{"compound": "AgAuZnGa intermetallic", "space_group": "F4̄3m, #216", "method": "r²SCAN", "optical dielectric constant (real part, 633 nm)": -17, "optical dielectric constant (imaginary part, 633 nm)": 26}
{"compound": "BaLaRu2Ge2", "space_group": "P4mm", "method": "r²SCAN", "optical dielectric constant (real part, 633 nm)": 6.3, "optical dielectric constant (imaginary part, 633 nm)": 15}
{"compound": "Cu₆AlSn intermetallic", "space_group": "P6̄m2, #187", "method": "r²SCAN", "optical dielectric constant (real part, 633 nm)": -5.5, "optical dielectric constant (imaginary part, 633 nm)": 4.3}
{"compound": "Mg₄Cu₂Zn₃ intermetallic", "space_group": "C2/m, #12", "method": "r²SCAN", "optical dielectric constant (real part, 633 nm)": -18, "optical dielectric constant (imaginary part, 633 nm)": 23}
{"compound": "Ba₃Ni₃Ga₈ intermetallic", "space_group": "Immm, #71", "method": "r²SCAN", "optical dielectric constant (real part, 633 nm)": -2.0, "optical dielectric constant (imaginary part, 633 nm)": 20}
{"compound": "BaZn₁₃ intermetallic", "space_group": "Fm3̄c, #226", "method": "r²SCAN", "optical dielectric constant (real part, 633 nm)": -8.4, "optical dielectric constant (imaginary part, 633 nm)": 39}
{"compound": "yttrium indium sulfide (Y₈InS₄)", "space_group": "I4/m, #87", "method": "r2SCAN+rVV10", "optical dielectric constant (real part, 633 nm)": 0.03, "optical dielectric constant (imaginary part, 633 nm)": 11}
{"compound": "YPtAs", "space_group": "P63/mmc", "method": "r²SCAN", "optical dielectric constant (real part, 633 nm)": 5.5, "optical dielectric constant (imaginary part, 633 nm)": 14}
{"compound": "MgHf₁₂In₃ intermetallic", "space_group": "P4/mmm, #123", "method": "r²SCAN", "optical dielectric constant (real part, 633 nm)": -5.3, "optical dielectric constant (imaginary part, 633 nm)": 24}
{"compound": "VAl14", "space_group": "P42/mnm", "method": "r²SCAN", "optical dielectric constant (real part, 633 nm)": -30, "optical dielectric constant (imaginary part, 633 nm)": 50}
{"compound": "scandium ruthenium phosphide (Sc₂RuP)", "space_group": "Amm2, #38", "method": "r²SCAN", "optical dielectric constant (real part, 633 nm)": 2.2, "optical dielectric constant (imaginary part, 633 nm)": 25}
{"compound": "lanthanum platinum gold germanide (La₂Pt₄AuGe₃)", "space_group": "P4̄m2, #115", "method": "r²SCAN", "optical dielectric constant (real part, 633 nm)": -1.3, "optical dielectric constant (imaginary part, 633 nm)": 11}
{"compound": "strontium platinum nitride (SrPtN)", "space_group": "P4/mmm, #123", "method": "r²SCAN", "optical dielectric constant (real part, 633 nm)": -1.3, "optical dielectric constant (imaginary part, 633 nm)": 2.4}
{"compound": "lanthanum gallium antimonide (La₂GaSb)", "space_group": "Cmcm, #63", "method": "r2SCAN+rVV10", "optical dielectric constant (real part, 633 nm)": 7.8, "optical dielectric constant (imaginary part, 633 nm)": 15}
{"compound": "scandium zinc germanide (Sc₃Zn₄Ge₂)", "space_group": "P6̄2m, #189", "method": "r²SCAN", "optical dielectric constant (real part, 633 nm)": 11, "optical dielectric constant (imaginary part, 633 nm)": 24}
{"compound": "Y₆Ni₂Ir intermetallic", "space_group": "Immm, #71", "method": "r²SCAN", "optical dielectric constant (real part, 633 nm)": 0.45, "optical dielectric constant (imaginary part, 633 nm)": 22}
{"compound": "SrCa3Ir", "space_group": "C2/m", "method": "r²SCAN", "optical dielectric constant (real part, 633 nm)": -4.9, "optical dielectric constant (imaginary part, 633 nm)": 7.6}
{"compound": "magnesium titanium tantalum nitride (Mg₃TiTa₃N₈)", "space_group": "R3̄m, #166", "method": "r²SCAN", "optical dielectric constant (real part, 633 nm)": 8.1, "optical dielectric constant (imaginary part, 633 nm)": 0.40}
{"compound": "palladium tin germanide (Pd₄SnGe₃)", "space_group": "Pm, #6", "method": "r²SCAN", "optical dielectric constant (real part, 633 nm)": -0.07, "optical dielectric constant (imaginary part, 633 nm)": 25}
{"compound": "Nb₂Ni₃Ga intermetallic", "space_group": "Fmmm, #69", "method": "r²SCAN", "optical dielectric constant (real part, 633 nm)": 2.0, "optical dielectric constant (imaginary part, 633 nm)": 31}
{"compound": "Sc₅Pt₃ intermetallic", "space_group": "P6₃/mcm, #193", "method": "r²SCAN", "optical dielectric constant (real part, 633 nm)": -6.9, "optical dielectric constant (imaginary part, 633 nm)": 20}
{"compound": "barium molybdenum selenide (BaMo₃Se₃)", "space_group": "P6₃/m, #176", "method": "r²SCAN", "optical dielectric constant (real part, 633 nm)": 14, "optical dielectric constant (imaginary part, 633 nm)": 4.6}
{"compound": "niobium copper germanide (NbCuGe₂)", "space_group": "P4/nmm, #129", "method": "r²SCAN", "optical dielectric constant (real part, 633 nm)": 14, "optical dielectric constant (imaginary part, 633 nm)": 30}
{"compound": "Mg2Pd2Zn", "space_group": "Immm", "method": "r²SCAN", "optical dielectric constant (real part, 633 nm)": -6.4, "optical dielectric constant (imaginary part, 633 nm)": 8.8}
{"compound": "Fe8Co", "space_group": "I4/mmm", "method": "r²SCAN", "optical dielectric constant (real part, 633 nm)": -0.93, "optical dielectric constant (imaginary part, 633 nm)": 19}
{"compound": "tantalum gallium boride (Ta₁₀Ga₆B)", "space_group": "P3̄1m, #162", "method": "r²SCAN", "optical dielectric constant (real part, 633 nm)": 6.6, "optical dielectric constant (imaginary part, 633 nm)": 24}
{"compound": "CrRh2Zn", "space_group": "Fm-3m", "method": "r²SCAN", "optical dielectric constant (real part, 633 nm)": -1.9, "optical dielectric constant (imaginary part, 633 nm)": 33}
{"compound": "radium niobium oxide (RaNb₅O₈)", "space_group": "P4/m, #83", "method": "r²SCAN", "optical dielectric constant (real part, 633 nm)": 10, "optical dielectric constant (imaginary part, 633 nm)": 13}
{"compound": "Ba₂MgPt₂ intermetallic", "space_group": "Ibam, #72", "method": "r²SCAN", "optical dielectric constant (real part, 633 nm)": 4.2, "optical dielectric constant (imaginary part, 633 nm)": 10}
{"compound": "PuB₂C", "space_group": "R3̄m, #166", "method": "r²SCAN", "optical dielectric constant (real part, 633 nm)": 5.5, "optical dielectric constant (imaginary part, 633 nm)": 14}
{"compound": "strontium nickel platinum antimonide (Sr₂NiPt₃Sb₄)", "space_group": "P4̄m2, #115", "method": "r²SCAN", "optical dielectric constant (real part, 633 nm)": -3.0, "optical dielectric constant (imaginary part, 633 nm)": 11}
{"compound": "Sc₄RuCu₃ intermetallic", "space_group": "P4/mmm, #123", "method": "r²SCAN", "optical dielectric constant (real part, 633 nm)": -0.77, "optical dielectric constant (imaginary part, 633 nm)": 11}